DFT results

When Hf3Si4C7 (R3m, no. 160) is calculated with SOGGA (remark: doubtful), the directionally averaged hole effective mass (harmonic mean) is 2.277 m₀.
When C2N4O4S3 (C2/c, no. 15) (biaxial ε∥ = -2%, (001) plane) is calculated with r²SCAN+D3(BJ), the directionally averaged hole effective mass (harmonic mean) is 3.226 m₀, the elastic strain energy is 1.045 meV atom⁻¹ and the average of the two in-plane principal stresses (tension taken as positive) is -0.605 GPa.
When Mg3SnSe2Te2 (R3m, no. 160) (biaxial ε∥ = +2.4%, (11-20) plane) is calculated with r²SCAN, the directionally averaged hole effective mass (harmonic mean) is 0.518 m₀, the elastic strain energy is 8.243 meV atom⁻¹ and the average of the two in-plane principal stresses (tension taken as positive) is 1.911 GPa.
When HgMg2S2Se (R3m, no. 160) is calculated with EV93, the directionally averaged hole effective mass (harmonic mean) is 0.409 m₀.
We ran PBEsol on In2Al3As3Sb2 (Imm2, no. 44) (biaxial ε∥ = +0.5%, (001) plane) and found that its directionally averaged hole effective mass (harmonic mean) is 0.100 m₀, its elastic strain energy is 0.334 meV atom⁻¹ and its average of the two in-plane principal stresses (tension taken as positive) is 0.400 GPa.
When Cu2AlGaSe4 (I-4, no. 82) is calculated with r²SCAN, the directionally averaged hole effective mass (harmonic mean) is 0.346 m₀ and the optical transition energy (median) is 5.031 eV.
We ran r²SCAN on Cs2PdTe2 (Immm, no. 71) and found that its directionally averaged hole effective mass (harmonic mean) is 0.809 m₀.
When Cs2Rb2NiPdSe4 (Pmm2) is calculated with r²SCAN (remark: doubtful), the directionally averaged hole effective mass (harmonic mean) is 2.497 m₀.
When KCdCO3F (P-6m2, no. 187) (at p = 3 GPa) is calculated with r²SCAN (remark: doubtful), the directionally averaged hole effective mass (harmonic mean) is 6.408 m₀.
We ran OFR2 on CsAuTeSe2 (C2/c, no. 15) and found that its directionally averaged hole effective mass (harmonic mean) is 0.522 m₀.
We ran AM05 on zircon LuVO4 and found that its directionally averaged hole effective mass (harmonic mean) is 5.491 m₀.
When Hf2Sn2S7Se (P3m1, no. 156) is calculated with LDA, the directionally averaged hole effective mass (harmonic mean) is 0.529 m₀.
We ran HSE06+D3 on Sn4H6Cl10Ge4 (P-1, no. 2) (remark: doubtful) and found that its directionally averaged hole effective mass (harmonic mean) is 3.575 m₀.
We ran BEEF-vdW on Mg3Cd2ZnSe6 (P-4m2, no. 115) and found that its directionally averaged hole effective mass (harmonic mean) is 0.383 m₀.
We ran r²SCAN on MgCdHg4S6 (Cm) (+1.6% uniaxial strain along [100], other dimensions held) and found that its directionally averaged hole effective mass (harmonic mean) is 0.288 m₀, its elastic strain energy is 1.501 meV atom⁻¹ and its uniaxial stress (+ tensile, − compressive) is 1.289 GPa.
When orthorhombic tridymite (SiO2) (C222_1, no. 20) is calculated with PBEsol (remark: doubtful), the directionally averaged hole effective mass (harmonic mean) is 2.409 m₀.
When Rb2Ge2Se5 (P21/c) (on the lattice of K2Ge2Se5) is calculated with HSE06 (remark: doubtful), the directionally averaged hole effective mass (harmonic mean) is 4.239 m₀.
We ran r²SCAN on ScAl6BP8 (P3m1, no. 156) and found that its directionally averaged hole effective mass (harmonic mean) is 0.446 m₀.
We ran optPBE-vdW on Pb2MgSTeSe (Cm, no. 8) and found that its directionally averaged hole effective mass (harmonic mean) is 0.273 m₀.
We ran TASK on CH3GeNO (Pnma, no. 62) (at p = 2 GPa) and found that its directionally averaged hole effective mass (harmonic mean) is 2.747 m₀.
We ran r²SCAN+D3(BJ)-ATM on K3VTe4 (I-43m, no. 217) and found that its directionally averaged hole effective mass (harmonic mean) is 0.617 m₀.
We ran r²SCAN on HfSiO4 (Cmmm, no. 65) and found that its directionally averaged hole effective mass (harmonic mean) is 1.656 m₀.
When C20H12F2N4O4 (C2/c, no. 15) is calculated with HSE06+D3(BJ) (remark: doubtful), the directionally averaged hole effective mass (harmonic mean) is 6.782 m₀.
When C5H6N4S (P21) is calculated with rVV10, the directionally averaged hole effective mass (harmonic mean) is 3.819 m₀.
We ran r²SCAN on BeAs2 (C2/c, no. 15) (biaxial ε∥ = +1.6%, (001) plane) and found that its directionally averaged hole effective mass (harmonic mean) is 0.189 m₀, its elastic strain energy is 4.239 meV atom⁻¹ and its average of the two in-plane principal stresses (tension taken as positive) is 2.214 GPa.
We ran r²SCAN on Mg2Zn3Se5 (Imm2, no. 44) (using the Mg2Zn3S5 cell parameters) and found that its directionally averaged hole effective mass (harmonic mean) is 0.392 m₀.
We ran r²SCAN+rVV10 on Ba2Sr4N3H3 (C2/m, no. 12) (remark: doubtful) and found that its directionally averaged hole effective mass (harmonic mean) is 1.792 m₀.
We ran r²SCAN on Ba3ZrTi2O9 (Amm2) (at 3 GPa) (remark: doubtful) and found that its directionally averaged hole effective mass (harmonic mean) is 1.404 m₀.
We ran HLE17 on Zn2STe (I-42d, no. 122) and found that its directionally averaged hole effective mass (harmonic mean) is 0.459 m₀.
We ran rSCAN on Ga5P3As2 (C2) (-3% biaxial strain in the (010) plane) and found that its directionally averaged hole effective mass (harmonic mean) is 0.200 m₀.
We ran rev-vdW-DF2 on TeAsI (P2_1/m, no. 11) and found that its directionally averaged hole effective mass (harmonic mean) is 0.496 m₀.
When As2S2Se (R3m, no. 160) (biaxial ε∥ = -1%, (0001) plane) is calculated with HLE17 (remark: doubtful), the directionally averaged hole effective mass (harmonic mean) is 1.197 m₀.